Pt$_{2}$RbKCs$_{2}$C$_{4}$ (space group Cm), under biaxial strain of -1% in the (010) plane | DFT (PBEsol) (remark: without LO-TO splitting) | highest zone-center phonon: 1844 cm-1